Crystal	System	Functional	Remark	Indium-115 quadrupolar coupling C_Q [MHz]	Asymmetry parameter η of the electric field gradient tensor
amorphous InGaZnO4	In atom (with a share of the trapped electrons; neighbours O at 2.08, 2.10 and 2.11 Å; nearest metal In at 2.95 Å; 6.15 Å from the defect) at an O vacancy holding one H (charge -1; as H on metal; the missing O was bonded to 3 In; nearest metals In at 1.9 Å, In at 2.0 Å, In at 2.2 Å, Zn at 3.0 Å and In at 3.1 Å)	HSE06 on r2SCAN geometries	such values missed their lab check, which had only other elements; a learned potential made the glass; it may ionize in a larger cell; metals trap two of the electrons, and in HSE06 such forms are almost never as stable as charge +1	135	0.10